Task: estimate the r2SCAN result for rhombohedral Cu3LuS3 in No. 148.
Answer: electron effective mass 0.67 electron masses

Task: estimate the r²SCAN+rVV10 result for triclinic O13Sc2Se5 in No. 2.
Answer: electron effective mass 4.60 electron masses

Q: What does r²SCAN+rVV10 give for trigonal BiCl6LiPb in No. 163?
A: The electron effective mass is 0.97 electron masses.

Task: estimate the r2SCAN result for trigonal AsBaBiO6 in No. 149.
Answer: electron effective mass 0.55 electron masses

Q: What does r²SCAN+rVV10 give for rhombohedral BrH2Sc in No. 166?
A: The electron effective mass is 0.97 electron masses.

Task: estimate the r2SCAN result for rhombohedral zirconium nitride fluoride (ZrNF) in No. 166.
Answer: electron effective mass 0.89 electron masses

Q: What does r2SCAN give for monoclinic AsIrP in No. 14?
A: The electron effective mass is 1.10 electron masses.

Q: What does r2SCAN give for trigonal AgCsF6Ge in No. 149?
A: The electron effective mass is 0.65 electron masses.